Relaxed structures from a DFT study of these cases:
- a Ge dangling bond (backed by two Ge and one O) with added NH2 near the interface of Al2O3 on Ge(001)
- a Ge dangling bond (backed by two Ge and one O) near the interface of Al2O3 on Ge(001)

They can include metastable forms and reference structures, such as a clean host or a free molecule. Learned potentials proposed many of the starting structures, and made any amorphous part.

A periodic cell (Al52Ge96H5NO90), relaxed in r2SCAN:
244
Lattice="11.3521 0 0 0 11.3521 0 0.9681 0.4424 29.8057" pbc="T T T"
O 8.518 8.749 0.08
Ge 5.014 10.577 0.416
Ge 2.057 1.957 0.52
Ge 4.394 4.232 0.481
Ge 7.475 1.426 0.682
Ge 10.589 4.885 0.727
Ge 1.073 6.544 0.811
Ge 7.457 7.447 0.831
Ge 9.875 9.711 0.873
Ge 3.353 0.324 1.89
Ge 5.974 2.939 1.914
Ge 0.293 3.039 1.912
Ge 3.075 5.744 1.954
Ge 5.825 8.805 1.971
Ge 8.846 5.86 2.1
Ge 0.237 8.477 2.071
Ge 8.771 0.07 2.185
Ge 1.751 10.13 3.216
Ge 4.463 7.262 3.33
Ge 10.279 1.562 3.384
Ge 7.335 4.417 3.366
Ge 4.633 1.603 3.497
Ge 1.755 4.311 3.46
Ge 7.329 10.008 3.535
Ge 10.184 7.238 3.619
Ge 0.359 0.144 4.773
Ge 8.796 2.984 4.779
Ge 5.93 5.863 4.777
Ge 3.079 8.692 4.76
Ge 5.979 0.138 4.905
Ge 3.158 2.953 4.901
Ge 0.311 5.754 4.865
Ge 8.766 8.656 4.969
Ge 10.211 4.372 6.249
Ge 1.692 7.252 6.233
Ge 4.514 10.063 6.238
Ge 10.247 10.116 6.248
Ge 1.729 1.53 6.284
Ge 7.412 1.574 6.27
Ge 4.555 4.436 6.252
Ge 7.34 7.21 6.301
Ge 8.835 0.167 7.686
Ge 0.276 2.966 7.664
Ge 5.971 3 7.665
Ge 3.123 5.843 7.659
Ge 8.801 5.791 7.672
Ge 0.268 8.654 7.663
Ge 5.931 8.665 7.674
Ge 3.136 11.464 7.69
Ge 4.556 1.557 9.095
Ge 10.232 1.581 9.113
Ge 1.699 4.405 9.081
Ge 7.402 4.384 9.095
Ge 10.201 7.228 9.104
Ge 4.526 7.253 9.084
Ge 1.695 10.06 9.073
Ge 7.38 10.084 9.082
Ge 5.975 5.834 10.447
Ge 6.003 0.172 10.533
Ge 3.084 2.943 10.503
Ge 8.8 2.974 10.532
Ge 11.643 5.82 10.531
Ge 3.094 8.651 10.487
Ge 8.773 8.653 10.519
Ge 11.667 11.506 10.475
Ge 4.554 4.404 11.806
Ge 10.244 4.358 11.946
Ge 7.331 7.218 11.938
Ge 4.503 10.087 11.862
Ge 10.217 10.138 11.855
Ge 1.675 1.522 11.992
Ge 7.427 1.572 12.009
Ge 1.696 7.282 11.96
Ge 3.171 5.784 13.247
Ge 5.932 3.062 13.297
Ge 8.815 5.8 13.308
Ge 5.854 8.671 13.295
Ge 11.63 8.811 13.311
Ge 11.545 2.864 13.447
Ge 3.138 11.442 13.385
Ge 8.936 11.513 13.406
Ge 1.798 4.31 14.621
Ge 10.178 7.375 14.614
Ge 7.329 10.101 14.597
Ge 4.648 1.51 14.711
Ge 7.461 4.328 14.768
Ge 4.462 7.211 14.758
Ge 1.647 10.154 14.915
Ge 10.115 1.62 15.14
Ge 11.695 5.883 15.716
Ge 6.441 0.511 15.976
Ge 6.266 6.062 15.978
Ge 8.547 8.593 16.013
Ge 3.104 2.8 16.096
Ge 2.742 8.334 16.166
Ge 7.945 2.478 16.365
Ge 0.565 0.433 16.561
O 7.494 7.224 16.665
N 10.53 4.943 16.753
O 1.438 7.029 16.803
O 1.764 1.917 17.086
H 10.845 4.16 17.319
H 9.837 5.474 17.266
O 6.386 3.142 17.376
O 9.106 9.495 17.375
H 5.914 11.513 17.354
O 3.559 9.096 17.477
O 3.586 3.546 17.644
O 5.783 5.851 17.713
O 8.715 2.329 18.059
O 11.715 10.991 18.082
O 6.471 9.139 18.178
Al 5.255 4.224 18.391
Al 6.6 7.342 18.545
Al 1.861 3.135 18.577
Al 0.964 6.731 18.567
Al 4.778 9.162 18.68
O 1.677 5.071 18.818
Al 7.054 2.409 18.975
O 11.412 3.048 18.981
Al 8.354 9.361 18.981
O 5.778 1.278 19.22
O 1.253 8.297 19.178
O 10.741 6.189 19.366
O 8.144 7.565 19.386
Al 11.701 9.763 19.375
Al 9.865 2.199 19.545
O 5.065 7.671 19.58
O 6.615 3.952 19.73
O 4.367 4.766 19.824
O 10.062 9.157 19.835
O 4.455 10.386 19.917
O 7.702 10.642 20.04
Al 11.21 4.564 20.066
O 2.495 2.999 20.23
Al 6.019 11.286 20.212
O 8.108 1.876 20.347
Al 2.713 4.922 20.338
Al 9.789 7.433 20.342
O 10.26 0.678 20.557
O 9.778 3.714 20.698
O 1.359 10.681 20.692
Al 5.625 4.415 21.135
O 2.964 6.568 21.091
Al 3.098 10.466 21.085
O 1.072 4.956 21.305
Al 4.535 7.49 21.271
Al 8.536 11.647 21.352
Al 8.406 3.103 21.614
Al 11.618 0.422 21.653
O 5.656 6.112 21.701
O 11.174 7.379 21.733
O 8.778 6.967 21.822
Al 2.725 2.377 21.876
Al 1.405 6.614 21.935
O 3.452 0.642 22.015
O 3.514 8.983 22.003
O 6.268 11.513 21.988
O 4.57 3.288 22.063
O 6.243 8.498 22.113
O 0.965 1.88 22.322
O 7.264 4.199 22.344
Al 7.074 6.964 22.287
O 8.808 1.652 22.579
O 8.498 10.32 22.679
Al 4.911 0.592 23.062
Al 10.039 7.093 23.063
Al 6.76 9.853 23.116
O 11.267 10.873 23.157
O 2.576 3.236 23.499
O 1.726 6.699 23.599
Al 4.298 3.449 23.813
Al 3.851 9.057 23.76
O 5.112 10.368 23.867
O 7.397 6.427 23.957
Al 9.755 10.236 23.978
Al 0.896 2.679 24.051
Al 7.113 4.571 24.105
O 10.385 5.772 24.232
O 9.997 8.442 24.187
O 4.831 1.818 24.316
Al 8.862 1.82 24.291
O 10.291 2.88 24.431
O 4.442 7.589 24.383
O 5.306 4.762 24.526
O 7.372 2.748 24.583
O 2.585 10.004 24.64
Al 1.044 10.898 24.561
Al 12.133 5.91 24.728
O 7.138 9.106 24.842
O 9.022 11.553 25.004
O 1.315 1.219 25.055
O 0.874 4.224 25.185
Al 9.936 4.388 25.396
Al 4.903 6.331 25.437
Al 7.648 7.454 25.378
O 11.215 10.054 25.59
O 8.157 4.702 25.68
Al 10.721 8.243 25.949
Al 5.172 1.459 26.059
O 12.017 6.963 26.148
O 6.576 11.719 26.188
Al 7.302 3.231 26.34
Al 6.421 9.961 26.279
O 9.048 7.624 26.42
Al 3.242 10.13 26.366
O 3.722 0.563 26.458
O 6.341 6.872 26.472
O 2.766 3.08 26.658
O 3.771 5.865 26.715
Al 8.391 11.665 26.745
Al 2.123 1.425 26.761
O 5.651 2.972 26.825
O 8.506 2.135 26.93
Al 0.914 3.824 26.962
O 2.757 8.492 26.965
O 4.878 9.585 26.961
O 10.452 4.041 27.053
O 1.694 10.956 27.23
Al 2.146 6.818 27.272
O 7.914 9.947 27.333
Al 11.265 10.56 27.442
O 11.938 2.152 27.494
Al 3.472 4.332 27.61
O 9.982 11.73 27.586
O 10.716 8.893 27.665
Al 10.141 2.263 27.773
O 1.78 5.071 27.87
Al 8.984 8.653 27.954
Al 6.397 6.813 28.28
Al 3.884 8.601 28.435
O 6.239 5.176 28.872
O 8.003 7.445 28.905
H 5.539 10.537 28.866
O 2.614 1.349 28.991
O 2.553 7.312 28.974
Al 2.137 11.028 28.999
O 5.253 7.781 29.074
H 10.973 5.058 29.16
O 11.771 10.788 29.308
O 9.616 2.595 29.439
O 3.957 3.763 29.366
O 3.298 9.907 29.459
O 7.317 0.748 29.661

A periodic cell (Al52Ge96H5NO90), relaxed in r2SCAN:
244
Lattice="11.3521 0 0 0 11.3521 0 0.9681 0.4424 29.8057" pbc="T T T"
O 8.521 8.759 0.091
Ge 5.023 10.584 0.42
Ge 2.067 1.963 0.525
Ge 4.4 4.234 0.48
Ge 7.484 1.432 0.684
Ge 10.6 4.893 0.729
Ge 1.082 6.552 0.813
Ge 7.465 7.455 0.844
Ge 9.883 9.719 0.876
Ge 3.368 0.336 1.894
Ge 5.987 2.951 1.913
Ge 0.308 3.052 1.914
Ge 3.091 5.757 1.949
Ge 5.839 8.819 1.978
Ge 8.863 5.872 2.105
Ge 0.254 8.491 2.066
Ge 8.786 0.083 2.186
Ge 1.769 10.144 3.213
Ge 4.478 7.275 3.329
Ge 10.296 1.577 3.382
Ge 7.352 4.429 3.364
Ge 4.652 1.616 3.497
Ge 1.775 4.327 3.457
Ge 7.347 10.023 3.537
Ge 10.205 7.255 3.617
Ge 0.381 0.163 4.769
Ge 8.818 3.002 4.776
Ge 5.953 5.88 4.774
Ge 3.1 8.71 4.756
Ge 6.002 0.158 4.904
Ge 3.181 2.972 4.898
Ge 0.337 5.775 4.859
Ge 8.791 8.675 4.966
Ge 10.237 4.396 6.239
Ge 4.579 4.456 6.246
Ge 1.719 7.272 6.227
Ge 4.538 10.083 6.233
Ge 10.273 10.136 6.242
Ge 1.753 1.55 6.278
Ge 7.436 1.593 6.264
Ge 7.366 7.228 6.296
Ge 3.167 0.138 7.684
Ge 8.865 0.191 7.678
Ge 0.306 2.998 7.652
Ge 6 3.025 7.657
Ge 8.833 5.816 7.667
Ge 3.154 5.868 7.652
Ge 0.301 8.677 7.653
Ge 5.962 8.69 7.665
Ge 4.587 1.585 9.087
Ge 10.261 1.615 9.094
Ge 1.731 4.433 9.072
Ge 7.434 4.407 9.083
Ge 4.562 7.277 9.074
Ge 10.239 7.255 9.095
Ge 1.728 10.084 9.063
Ge 7.412 10.108 9.073
Ge 0.352 0.198 10.446
Ge 6.017 5.863 10.433
Ge 6.037 0.201 10.52
Ge 3.123 2.98 10.495
Ge 8.829 2.999 10.523
Ge 11.682 5.85 10.525
Ge 3.136 8.68 10.475
Ge 8.819 8.686 10.505
Ge 4.598 4.439 11.799
Ge 10.253 10.198 11.826
Ge 10.279 4.383 11.93
Ge 7.382 7.247 11.915
Ge 1.743 7.313 11.949
Ge 4.544 10.119 11.851
Ge 1.714 1.552 11.97
Ge 7.458 1.597 12.004
Ge 3.232 5.825 13.247
Ge 5.961 3.083 13.295
Ge 8.852 5.822 13.296
Ge 5.918 8.705 13.263
Ge 11.688 8.887 13.261
Ge 8.975 0.199 13.404
Ge 11.573 2.88 13.423
Ge 3.171 11.477 13.366
Ge 10.221 7.454 14.536
Ge 1.847 4.306 14.582
Ge 7.38 10.121 14.594
Ge 4.667 1.536 14.713
Ge 4.545 7.277 14.737
Ge 7.482 4.353 14.766
Ge 1.701 10.194 14.903
Ge 10.146 1.657 15.144
Ge 0.526 6.053 15.564
Ge 6.459 0.518 15.966
Ge 6.309 6.094 15.974
Ge 8.589 8.605 16.02
Ge 3.116 2.816 16.113
Ge 2.834 8.392 16.128
Ge 7.934 2.499 16.384
Ge 0.574 0.448 16.556
O 1.651 7.049 16.647
O 7.594 7.192 16.649
O 1.75 1.954 17.091
N 10.896 5.575 17.083
H 9.931 5.892 17.084
O 6.383 3.153 17.372
H 10.893 4.604 17.391
O 9.128 9.474 17.409
H 5.956 11.53 17.359
O 3.55 9.149 17.5
O 3.6 3.574 17.64
O 5.807 5.868 17.705
O 8.697 2.334 18.079
O 6.473 9.102 18.149
O 11.681 11.015 18.076
Al 5.243 4.244 18.387
Al 0.712 6.583 18.414
Al 1.802 3.16 18.585
Al 6.588 7.327 18.588
Al 4.787 9.165 18.679
O 1.65 5.059 18.791
O 1.005 8.194 18.944
Al 7.029 2.409 18.983
O 11.36 3.065 19.016
Al 8.336 9.342 19.003
O 5.752 1.274 19.204
Al 11.633 9.715 19.311
O 8.12 7.555 19.427
Al 9.836 2.183 19.579
O 10.646 6.103 19.561
O 5.06 7.679 19.592
O 6.587 3.951 19.732
O 4.351 4.793 19.819
O 10.01 9.165 19.892
O 4.448 10.38 19.92
O 7.66 10.628 20.042
O 2.478 3.006 20.213
Al 11.156 4.518 20.195
Al 5.993 11.3 20.221
Al 2.686 4.96 20.301
O 8.066 1.855 20.361
Al 9.768 7.431 20.404
O 10.227 0.654 20.569
O 1.335 10.611 20.655
O 9.76 3.635 20.803
Al 5.595 4.416 21.137
O 2.937 6.598 21.075
Al 3.08 10.458 21.075
O 1.089 4.937 21.34
Al 4.518 7.493 21.279
Al 8.509 11.614 21.36
Al 11.606 0.373 21.634
Al 8.351 3.053 21.657
O 5.637 6.11 21.71
O 11.18 7.409 21.791
Al 2.7 2.38 21.856
O 8.761 6.979 21.876
O 3.428 0.634 22.003
Al 1.397 6.608 21.953
O 3.501 8.986 22.008
O 6.242 11.511 21.994
O 4.54 3.285 22.057
O 6.215 8.491 22.13
O 0.947 1.844 22.3
Al 7.051 6.961 22.313
O 7.224 4.179 22.359
O 8.752 1.602 22.605
O 8.474 10.294 22.688
Al 4.882 0.585 23.062
Al 10.034 7.097 23.097
Al 6.737 9.844 23.131
O 11.252 10.845 23.155
O 2.548 3.214 23.491
O 1.746 6.665 23.616
Al 4.267 3.443 23.808
Al 3.838 9.052 23.764
O 5.094 10.367 23.879
Al 0.873 2.657 24.037
O 7.361 6.414 23.981
Al 9.735 10.224 23.983
Al 7.087 4.558 24.119
O 10.38 5.766 24.248
O 9.973 8.439 24.221
O 4.813 1.816 24.312
Al 8.84 1.8 24.311
O 10.27 2.865 24.423
O 4.435 7.589 24.392
O 5.279 4.749 24.533
O 7.353 2.736 24.601
O 2.573 9.994 24.642
Al 1.03 10.881 24.557
Al 12.131 5.895 24.738
O 7.122 9.098 24.856
O 1.298 1.204 25.047
O 9.013 11.535 25.02
O 0.855 4.204 25.183
Al 9.929 4.374 25.398
Al 4.896 6.327 25.439
Al 7.638 7.447 25.394
O 11.216 10.044 25.603
O 8.15 4.69 25.687
Al 10.714 8.234 25.967
Al 5.165 1.457 26.055
O 12.011 6.953 26.156
O 6.567 11.715 26.198
Al 6.41 9.957 26.291
O 3.715 0.557 26.449
Al 7.294 3.225 26.357
O 9.037 7.615 26.441
Al 3.234 10.124 26.367
O 6.331 6.868 26.486
O 2.762 3.071 26.649
Al 2.116 1.416 26.742
O 3.765 5.859 26.719
O 5.64 2.967 26.836
Al 8.383 11.656 26.76
O 8.501 2.126 26.938
Al 0.911 3.812 26.961
O 2.752 8.485 26.966
O 4.868 9.584 26.976
O 10.447 4.026 27.055
O 1.695 10.953 27.234
Al 2.145 6.808 27.274
O 7.903 9.943 27.348
Al 11.265 10.556 27.447
O 11.937 2.138 27.49
Al 3.472 4.319 27.604
O 9.978 11.722 27.596
O 10.711 8.889 27.678
Al 10.141 2.254 27.774
O 1.779 5.058 27.869
Al 8.979 8.653 27.967
Al 6.397 6.814 28.291
Al 3.883 8.6 28.436
O 6.252 5.174 28.875
O 8.001 7.449 28.923
H 5.538 10.541 28.875
O 2.619 1.351 29.003
O 2.556 7.305 28.974
Al 2.141 11.033 29.001
O 5.249 7.778 29.084
H 10.982 5.067 29.163
O 11.774 10.793 29.309
O 9.626 2.597 29.441
O 3.963 3.766 29.366
O 3.295 9.903 29.463
O 7.326 0.754 29.663

A periodic cell (Al52Ge96H5NO90), relaxed in HSE06:
244
Lattice="11.3521 0 0 0 11.3521 0 0.9681 0.4424 29.8057" pbc="T T T"
O 8.532 8.754 0.092
Ge 5.015 10.573 0.445
Ge 2.064 1.966 0.534
Ge 4.39 4.239 0.484
Ge 7.471 1.434 0.679
Ge 10.607 4.895 0.747
Ge 1.083 6.562 0.815
Ge 7.472 7.463 0.835
Ge 9.883 9.721 0.867
Ge 3.36 0.336 1.904
Ge 5.981 2.955 1.914
Ge 0.32 3.059 1.933
Ge 3.09 5.764 1.954
Ge 5.852 8.818 1.994
Ge 8.86 5.878 2.107
Ge 0.253 8.5 2.068
Ge 8.79 0.092 2.177
Ge 1.769 10.146 3.22
Ge 4.484 7.276 3.336
Ge 10.3 1.579 3.386
Ge 7.35 4.43 3.365
Ge 4.651 1.62 3.502
Ge 1.78 4.337 3.468
Ge 7.358 10.032 3.541
Ge 10.206 7.26 3.619
Ge 0.383 0.164 4.775
Ge 8.82 3.006 4.776
Ge 5.955 5.882 4.779
Ge 3.103 8.714 4.759
Ge 6.006 0.163 4.906
Ge 3.185 2.977 4.905
Ge 0.338 5.783 4.863
Ge 8.796 8.681 4.971
Ge 10.238 4.399 6.241
Ge 1.722 7.277 6.231
Ge 4.543 10.087 6.235
Ge 10.278 10.14 6.25
Ge 1.755 1.554 6.282
Ge 7.44 1.598 6.268
Ge 4.584 4.459 6.254
Ge 7.369 7.232 6.298
Ge 3.171 0.142 7.686
Ge 8.867 0.194 7.683
Ge 0.308 3.002 7.655
Ge 6.005 3.027 7.663
Ge 8.837 5.82 7.669
Ge 3.156 5.872 7.657
Ge 0.306 8.681 7.66
Ge 5.965 8.694 7.668
Ge 4.591 1.588 9.092
Ge 10.263 1.619 9.098
Ge 1.734 4.437 9.077
Ge 7.439 4.41 9.087
Ge 4.564 7.281 9.079
Ge 10.243 7.257 9.099
Ge 1.734 10.087 9.067
Ge 7.416 10.11 9.078
Ge 0.358 0.202 10.448
Ge 6.022 5.867 10.437
Ge 6.042 0.203 10.526
Ge 3.125 2.982 10.499
Ge 8.832 3.002 10.528
Ge 11.685 5.853 10.531
Ge 3.138 8.682 10.481
Ge 8.823 8.687 10.511
Ge 4.603 4.441 11.8
Ge 10.259 10.2 11.827
Ge 10.283 4.383 11.936
Ge 7.388 7.247 11.922
Ge 4.549 10.121 11.855
Ge 1.717 1.557 11.975
Ge 7.462 1.598 12.011
Ge 1.744 7.315 11.957
Ge 3.236 5.825 13.249
Ge 5.964 3.086 13.299
Ge 8.858 5.821 13.303
Ge 5.923 8.705 13.267
Ge 11.692 8.892 13.268
Ge 8.985 0.203 13.406
Ge 11.574 2.879 13.429
Ge 3.175 11.481 13.367
Ge 10.221 7.459 14.543
Ge 1.847 4.31 14.585
Ge 7.388 10.126 14.588
Ge 4.665 1.544 14.714
Ge 4.55 7.276 14.738
Ge 7.482 4.356 14.773
Ge 1.713 10.197 14.905
Ge 10.15 1.656 15.151
Ge 0.536 6.067 15.572
Ge 6.465 0.527 15.957
Ge 6.313 6.098 15.986
Ge 8.585 8.608 16.026
Ge 3.111 2.818 16.12
Ge 2.845 8.393 16.129
Ge 7.931 2.506 16.389
Ge 0.585 0.447 16.554
O 1.664 7.058 16.639
O 7.589 7.202 16.643
O 1.751 1.953 17.089
N 10.91 5.585 17.086
H 9.949 5.907 17.093
H 5.964 11.519 17.345
O 6.382 3.156 17.376
H 10.909 4.617 17.393
O 9.121 9.472 17.413
O 3.571 9.144 17.493
O 3.596 3.571 17.643
O 5.819 5.868 17.713
O 8.697 2.344 18.073
O 11.69 11.001 18.062
O 6.476 9.101 18.166
Al 5.247 4.242 18.393
Al 0.713 6.582 18.423
Al 1.806 3.161 18.589
Al 6.589 7.33 18.599
Al 4.791 9.164 18.685
O 1.65 5.058 18.793
O 1.006 8.191 18.939
Al 7.029 2.4 18.979
O 11.362 3.066 19.015
Al 8.342 9.335 19.008
O 5.773 1.247 19.188
Al 11.637 9.712 19.303
O 8.124 7.552 19.43
Al 9.835 2.188 19.579
O 10.647 6.101 19.56
O 5.059 7.678 19.596
O 6.574 3.932 19.737
O 4.35 4.793 19.82
O 10.018 9.157 19.888
O 4.453 10.376 19.924
O 7.674 10.621 20.049
O 2.479 3.007 20.216
Al 11.16 4.515 20.188
Al 6.007 11.287 20.219
Al 2.686 4.957 20.301
O 8.074 1.852 20.353
Al 9.772 7.428 20.408
O 10.236 0.66 20.57
O 1.341 10.608 20.652
O 9.758 3.636 20.792
Al 5.591 4.416 21.139
O 2.934 6.593 21.079
Al 3.086 10.454 21.076
O 1.089 4.933 21.333
Al 4.515 7.489 21.28
Al 8.52 11.616 21.357
Al 11.616 0.371 21.631
Al 8.349 3.053 21.648
O 5.638 6.11 21.706
O 11.175 7.395 21.79
Al 2.705 2.378 21.858
O 8.76 6.982 21.879
O 3.433 0.632 21.998
Al 1.393 6.597 21.951
O 3.505 8.983 22.011
O 6.242 11.499 21.991
O 4.538 3.285 22.057
O 6.215 8.485 22.135
O 0.958 1.838 22.302
O 7.225 4.184 22.348
Al 7.05 6.958 22.314
O 8.753 1.606 22.595
O 8.477 10.295 22.684
Al 4.884 0.577 23.056
Al 10.034 7.093 23.098
Al 6.74 9.842 23.124
O 11.265 10.843 23.152
O 2.554 3.207 23.493
O 1.733 6.654 23.611
Al 4.273 3.434 23.806
Al 3.847 9.048 23.766
O 5.099 10.362 23.874
Al 0.879 2.653 24.035
O 7.357 6.41 23.979
Al 9.744 10.222 23.968
Al 7.085 4.556 24.109
O 9.98 8.44 24.214
O 4.816 1.807 24.305
Al 8.848 1.801 24.302
O 10.377 5.766 24.25
O 10.278 2.863 24.408
O 4.426 7.582 24.399
O 5.277 4.744 24.532
O 7.356 2.735 24.57
O 2.582 9.999 24.643
Al 1.037 10.881 24.559
Al 12.124 5.895 24.74
O 7.118 9.092 24.849
O 1.302 1.204 25.044
O 9.025 11.531 24.998
O 0.853 4.203 25.178
Al 9.929 4.363 25.386
Al 4.889 6.32 25.443
Al 7.627 7.444 25.391
O 11.222 10.041 25.597
O 8.15 4.678 25.668
Al 5.172 1.448 26.047
Al 10.707 8.236 25.957
O 12.011 6.963 26.149
O 6.575 11.707 26.176
Al 7.302 3.208 26.323
Al 6.407 9.955 26.279
O 9.03 7.615 26.429
Al 3.235 10.133 26.367
O 3.713 0.568 26.453
O 6.325 6.863 26.486
Al 2.11 1.422 26.738
O 2.75 3.08 26.67
O 3.756 5.86 26.725
Al 8.392 11.644 26.729
O 5.665 2.943 26.823
O 8.52 2.113 26.881
Al 0.899 3.813 26.954
O 10.441 4.024 27.043
O 2.751 8.494 26.968
O 4.866 9.595 26.967
O 1.692 10.962 27.227
Al 2.138 6.822 27.272
O 7.901 9.943 27.331
Al 11.262 10.554 27.437
O 11.928 2.14 27.479
Al 3.433 4.34 27.623
O 9.974 11.716 27.583
O 10.696 8.892 27.663
Al 10.133 2.248 27.756
O 1.754 5.073 27.863
Al 8.969 8.653 27.949
Al 6.387 6.821 28.291
Al 3.875 8.608 28.433
O 6.245 5.191 28.894
O 7.992 7.464 28.922
H 5.536 10.514 28.905
O 2.59 1.358 29.024
O 2.546 7.31 28.974
Al 2.133 11.038 28.992
O 5.239 7.786 29.076
H 10.989 5.051 29.182
O 11.77 10.78 29.296
O 9.585 2.59 29.409
O 3.949 3.775 29.377
O 3.287 9.913 29.453
O 7.3 0.754 29.699
